DFT results

monoclinic AuAlC2N4 (C2/m, monoclinic), (010)-oriented surface, 6.3 Å thick film by DFT-PBEsol => IP 5.93 eV
monoclinic ordered In0.8Al0.2As0.2Sb0.8 (Cm, monoclinic), mercury substitutional on indium (site 1 of 4), 1/12 substitution by DFT-r2SCAN => substitutional energy 1.01 eV
tetragonal ordered Na0.5Li0.5Cl (P4/mmm, tetragonal), (110)-oriented surface, 10.7 Å thick film by DFT-HSE06 => IP 7.72 eV
Ge2N2O (Cmc21), (010) surface, 5.8 Å film by DFT-PBE => IP 6.40 eV
A-type Y2O3, (11-20)-oriented surface, 3.7 Å thick film by DFT-PBE => IP 4.60 eV
tetragonal HfThSi2O8 (I-4m2, tetragonal) by DFT-HSE06 => calculated minimum vertical band gap 6.803 eV
SrSnP, (001)-cut slab, ~9 Å thick, indexed on the ordered crystal's axes by DFT-PBEsol => cell parameter a 4.319 angstrom, avg. NN distance rNN 2.620 angstrom, vertical height h between the lowest and highest atoms 7.794 angstrom
trigonal GeSi2 (P-3m1, trigonal), carbon substitutional on germanium, 1/8 substitution by DFT-PBE => substitutional energy 1.75 eV
hexagonal Gd2O3 (P-3m1, trigonal), (0001)-oriented surface, 11.7 Å thick film by DFT-PBEsol => surface energy 0.86 J m⁻²
monoclinic ordered W0.75Mo0.25S1.25Se0.75 (Cm, monoclinic), bismuth substitutional on selenium (site 1 of 3), 1/6 substitution by DFT-PBE (remark: doubtful: the moment doesn't fit the electron count, so bands are partly filled on this k-mesh) => total spin magnetic moment of the cell 0.749 μB, maximum local spin moment 0.089 μB
orthorhombic TiNbO4 (Cmmm, orthorhombic), (100)-oriented surface, 6.6 Å thick film by DFT-PBEsol => density of electronic states g(E) within roughly 0.2 eV on either side of the Fermi level 0.458 states/eV per atom
In4TeSeS2 (Pm), sheet, 1 layer by HSE06@PBE (remark: doubtful) => IP 6.24 eV